Computed values

formula & symmetry & functional & result \\
\hline
tetragonal U$_2$Ni$_2$Sn & No. 127 & DFT (r2SCAN) & bulk modulus 109 GPa \\
MoMnRuAl & F-43m & DFT (r2SCAN) & abs. cross section per particle volume (small sphere in water, 400–700 nm) 11 μm²/μm³; abs. cross section per particle volume (small sphere in water, 700–1350 nm) 4.8 μm²/μm³ \\
tetragonal Sr$_2$CaMg$_2$ & No. 127 & DFT (r2SCAN) & strontium 4d density of states at the Fermi energy per eV per strontium atom 1.17; calcium 3d density of states at the Fermi energy per eV per calcium atom 0.64 \\
monoclinic Ta$_3$Nb$_3$Pd$_2$ & No. 12 & DFT (r2SCAN) & cell volume per atom 17.2 Å^3/atom \\